Computed values

According to HLE17, orthorhombic CoFeMn$_{2}$Ba$_{2}$P$_{4}$ [C222] has a density of states within about 0.2 eV of the Fermi level of 0.702 states/eV per atom.